Ag2CuAu3 (P3m1)
functional: PBEsol
DOS near E_F (about ±0.2 eV): 0.298 states/eV per atom